DFT results

Crystal	Symmetry	Case	Functional	Remark	Result
VNbCSn	P3̄m1	neutral H interstitial (Hᵢ), 32-site supercell, all Δμ = 0 relative to the elemental phases	r²SCAN	-	formation energy 0.81 eV
HfAuIn	I4/mmm	neutral In vacancy, 30-atom cell	SG4	-	density of states within about 0.4 eV of the Fermi level 0.450 states/eV per atom
InAl3B2P6	P3m1	neutral P vacancy (site 6 of 6), 36-atom cell	r²SCAN	-	mean outward shift of the defect site's first shell of neighbours -0.270 Å; largest shift of a host atom 0.362 Å
BaCa3O4	Pm-3m	-	HSE06	-	volume 16.0 Å³/atom
Sn3PtS5Te3	Cm	-	HISS	-	density of states within about 0.4 eV of the Fermi level 0.081 states/eV per atom
GaAg₆Au₅ (001)	Immm	6.0 Å thick film	LDA	doubtful	density of states within about 0.2 eV of the Fermi level 0.375 states/eV per atom
Ga₂Sc₃N₅	-	(001) film, thickness ≈ 8 Å, indexed as {110} in the underlying cubic cell, Sb substituted for the outermost N	optB88-vdW	-	work function 4.99 eV
OsBaF₆	R3̄m	K at the Ba position (K_Ba), 1 in every 4 substituted	LDA	-	net spin moment of the cell 9 μB; largest spin moment on one atom 1.706 μB
TaW4MoN6	P-6m2	neutral C interstitial, 48-atom cell	r²SCAN	-	largest shift of a host atom 0.895 Å
Cu₇Ag	I4/mmm	-	PBEsol	-	bulk modulus 160 GPa
AuCsTe	Pmma	neutral Au-on-Cs antisite (Au_Cs), supercell of 24 atoms	HSE06	-	mean outward shift of the defect site's first shell of neighbours -0.069 Å; largest shift of a host atom 0.616 Å
TiHf₂Te₆	C2/m	sheet, layer count 2	LDA	-	density of states within about 0.2 eV of the Fermi level 0.348 states/eV per atom
FeAl	Pm-3m	Ir substituting for Fe, 1 in 16	LDA	-	density of states within about 0.4 eV of the Fermi level 1.216 states/eV per atom; spin polarisation near the Fermi level -51.29 %; net spin moment of the cell 9.74 μB; largest spin moment on one atom 0.723 μB
CsRbMg2Bi2	P4mm	neutral Rb-on-Cs antisite, 48-atom cell, from the pure elements	MS0	doubtful: it includes the strain energy of another functional's geometry	formation energy 0.02 eV
PdIr₂Fe (112̄0)	R3m	8.1 Å thick film	PBEsol	-	mean distance to the nearest neighbour 2.536 Å; distance between the film's outermost nuclei 6.874 Å; shortest distance between two atoms 2.427 Å
ZnPd₈Mg₂	P4/mmm	-	optB86b-vdW	-	density of states within about 0.4 eV of the Fermi level 0.738 states/eV per atom